Simulation summary

InP (F4̄3m, cubic), perfect screw dislocation, 1/2⟨110⟩ dislocation, line along ⟨110⟩, most stable core structure found, dipole array with a core–core distance of 20 Å by DFT (r2SCAN) (remark: the same calculation in HSE06 missed its lab check) -> highest filled level above the bulk valence band (with a bulk gap of 1.03 eV) 0.31 eV, lowest empty level above the bulk valence band (with a bulk gap of 1.03 eV) 0.97 eV